First-principles data

Formula	Symmetry	System	Method	Remark	Surface formation energy [J/m2]
cubic intermetallic BaBi3	Pm-3m, no. 221	(311) face, slab thickness = 6.1 Å	GGA-PBEsol	-	0.5
SrMn2C2	I4/mmm	(100) surface, 5.3 Å film	optPBE-vdW	doubtful: it includes the strain energy of another functional's geometry	1.8
tetragonal intermetallic YAu2	I4/mmm, no. 139	(001) face, slab thickness = 8.9 Å	r²SCAN	-	1.4
tetragonal intermetallic Y2CuGa	P4/mmm, no. 123	(110) face, slab thickness = 9.7 Å	GGA-PBEsol	-	1.2
Zr3S	I-4	(110) surface, 15.2 Å film	mBEEF	doubtful: it includes the strain energy of another functional's geometry	1.4
Na2UO4	Pbam	(100) surface, 14.2 Å film	r²SCAN	-	0.6
AuAgIn4	P4/mmm	(101) surface, 7.6 Å film	HSE	doubtful: it includes the strain energy of another functional's geometry	0.6
tetragonal zirconium nickel silicide ZrNiSi	I4/mmm, no. 139	(001) face, slab thickness = 12.9 Å	SevenNet-l3i5 (machine-learned potential)	-	1.7
monoclinic indium gallium phosphide In5GaP6	C2, no. 5	(100) face, slab thickness = 18.5 Å	MS0	doubtful: it includes the strain energy of another functional's geometry	0.7
tetragonal strontium iridium germanide SrIr2Ge2	I4/mmm, no. 139	(100) face, slab thickness = 8.4 Å	GGA-PBEsol	-	1.5
tetragonal sodium indium bromide Na4InBr5	I4/m, no. 87	(110) face, slab thickness = 13.5 Å	DFT-LDA	doubtful: it includes the strain energy of another functional's geometry	0.3
triclinic intermetallic CrAu8Ag2	P-1, no. 2	(100) face, slab thickness = 9.8 Å	r²SCAN	not the ground state	1.1
CuHgSI	Pna21	(010) surface, 8.3 Å film	GAM	doubtful: it includes the strain energy of another functional's geometry	0.2
rhombohedral Ta4C2N	R-3m, no. 166	(11-20) face, slab thickness = 6.2 Å	DFT-LDA	doubtful: it includes the strain energy of another functional's geometry	3.7
tetragonal Fr5HF4	I4/m, no. 87	(001) face, slab thickness = 12.3 Å	GGA-PBEsol	-	0.1
tetragonal intermetallic CrRh2Co	I4/mmm, no. 139	(100) face, slab thickness = 3.7 Å	PET-OMat-S (machine-learned potential)	-	2.6
RbLiBr2	P4/nmm	(001) surface, 9.6 Å film	r²SCAN	-	0.1
BaPdS2	Cmcm	(110) surface, 5.7 Å film	GGA-PBEsol	-	0.4
monoclinic indium gallium selenide InGaSe3	Cc, no. 9	(010) face, slab thickness = 11.9 Å	HISS	doubtful: it includes the strain energy of another functional's geometry	0.3
tetragonal intermetallic RuPtNi2Al4	P4mm, no. 99	(110) face, slab thickness = 6.4 Å	r2SCAN+rVV10	-	2.0
tetragonal potassium lithium scandium chloride K2LiScCl6	I4/m, no. 87	(100) face, slab thickness = 3.4 Å	r2SCAN+rVV10	-	0.5
rhombohedral TlO3Cl	R3m, no. 160	(11-20) face, slab thickness = 8.9 Å	HSEsol	doubtful: it includes the strain energy of another functional's geometry	0.1
tetragonal intermetallic Sr2MgAg	P4/mmm, no. 123	(110) face, slab thickness = 8.3 Å	GGA-PBEsol	-	0.5
tetragonal yttrium zirconium phosphide Y2ZrP3	I4/mmm, no. 139	(100) face, slab thickness = 9.7 Å	vdW-DF3-opt1	doubtful: it includes the strain energy of another functional's geometry	1.7